Computed values

Calculations on a neutral oxygen interstitial defect in Pb₂SeTe [R-3m, #166] (vs. pure elements, 28 atoms/cell) with LDA (remark: doubtful: it includes the strain energy of another functional's geometry) yield an energy of formation of -1.00 eV.
Calculations on a neutral phosphorus antisite on the nitrogen site in Ga₂NP [R3m, #160] (vs. pure elements, 28 atoms/cell) with PBEsol yield an energy of formation of -0.45 eV.
With MACE-MPA-0 (machine-learned potential), we obtain for a neutral Ga-on-Pd antisite in LaPd2Ga3 [P6/mmm] (36-atom cell, from the pure elements) an energy of formation of 1.23 eV.
With r²SCAN, we obtain for a neutral gallium antisite on the vanadium site in VGaSr₂O₆ [Fm-3m, #225] (vs. pure elements, 40 atoms/cell) (remark: doubtful: it includes the strain energy of another functional's geometry) an energy of formation of 5.71 eV.